Computed values

Formula; Symmetry; Case; experiment; Theory; Remark; Result
zirconium monosilicide; Cmmm, no. 65; -; -; GGA-PBEsol; -; "density of states within about 0.2 eV of the Fermi level 0.469 states/eV per atom; mean Fermi velocity 4.791 10⁵ m/s"
FeNb₆Sb₂; P6̄2m, no. 189; -; -; PET-OMat-S (machine-learned potential); without LO-TO splitting; highest zone-center phonon frequency 234 cm-1
Ni₆FeGe; P4/mmm, no. 123; -; -; GGA-PBEsol; -; "density of states within about 0.2 eV of the Fermi level 0.755 states/eV per atom; spin polarisation near the Fermi level -39.25 %; largest spin moment on one atom 2.874 μB; magnetocrystalline anisotropy (positive for an easy axis) 0.011 meV/atom; magnetocrystalline anisotropy per volume (positive for an easy axis) 0.157 MJ/m³; orbital moment of the most magnetic element 0.051 μB"
C4OS5; Pc; at 2 GPa; -; HSE12s; -; theoretical band gap 2.11 eV
HgCa₂O₃; Immm, no. 71; -; -; MACE-MPA-0 (machine-learned potential); -; lowest optical phonon at the zone centre (negative if imaginary) 65.12 cm⁻¹
Al₃Ta₂; Cmcm, no. 63; -; Al3Ta2 (phase not stated): formation enthalpy = -94.6 kJ/mol (298 K, Knudsen effusion mass spectrometry); PET-MAD-S 1.6 (machine-learned potential); -; formation energy -0.26 eV/atom
Os₃WP₆Sb₂; Cm, no. 8; -; -; OFR2; doubtful: it includes the strain energy of another functional's geometry; formation energy 0.00 eV/atom
Ge3SeTe2; P3m1; -; -; r2SCAN+rVV10; -; theoretical band gap 0.57 eV